First-principles data

Compound & Symmetry & Functional & Result \\
\hline
InTa$_{3}$O$_{9}$ & No. 11 & r2SCAN meta-GGA & electron occupation of the 2p subshell per oxygen atom 4.9; occupied O 2p band center relative to the valence band maximum -2.25 eV \\
ScMg8Au6 & R-3 & r2SCAN meta-GGA & electron occupation of the 3d subshell per scandium atom 2.0; barycentre of the filled part of the Sc 3d band referenced to the Fermi energy -2.43 eV; electron occupation of the 5d subshell per gold atom 9.8; barycentre of the filled part of the Au 5d band referenced to the Fermi energy -5.13 eV \\
MgNbB$_{4}$ & No. 191 & r2SCAN meta-GGA & electron occupation of the 4d subshell per niobium atom 4.0; barycentre of the filled part of the Nb 4d band referenced to the Fermi energy -4.02 eV; electron occupation of the 2p subshell per boron atom 2.7; barycentre of the filled part of the B 2p band referenced to the Fermi energy -4.92 eV \\
Fe$_{4}$Co$_{8}$AlSi$_{3}$ & No. 166 & r2SCAN meta-GGA & electron occupation of the 3p subshell per silicon atom 3.3; barycentre of the filled part of the Si 3p band referenced to the Fermi energy -5.08 eV \\
KNa3Cu2As2 & Pm & r2SCAN meta-GGA & electron occupation of the 4p subshell per arsenic atom 4.6; occupied As 4p band center relative to the valence band maximum -1.81 eV \\
BaGa$_{2}$SiSe$_{6}$ & No. 1 & r²SCAN+rVV10 & electron occupation of the 5p subshell per barium atom 6.0; occupied Ba 5p band center relative to the valence band maximum -12.79 eV; electron occupation of the 4s subshell per gallium atom 1.0; occupied Ga 4s band center relative to the valence band maximum -6.95 eV; electron occupation of the 4p subshell per gallium atom 1.8; electron occupation of the 3p subshell per silicon atom 2.3 \\
La$_{4}$Ga$_{2}$P & No. 12 & r2SCAN meta-GGA & electron occupation of the 5d subshell per lanthanum atom 2.0; barycentre of the filled part of the La 5d band referenced to the Fermi energy -1.57 eV; electron occupation of the 4f subshell per lanthanum atom 0.1; barycentre of the filled part of the La 4f band referenced to the Fermi energy -1.26 eV; electron occupation of the 4s subshell per gallium atom 1.2; barycentre of the filled part of the Ga 4s band referenced to the Fermi energy -5.70 eV \\
Ni$_{5}$PdTe$_{12}$ & No. 12 & r²SCAN+rVV10 & electron occupation of the 3d subshell per nickel atom 8.8; barycentre of the filled part of the Ni 3d band referenced to the Fermi energy -2.65 eV; electron occupation of the 4d subshell per palladium atom 9.1; barycentre of the filled part of the Pd 4d band referenced to the Fermi energy -4.09 eV; electron occupation of the 5s subshell per tellurium atom 1.9; barycentre of the filled part of the Te 5s band referenced to the Fermi energy -11.79 eV \\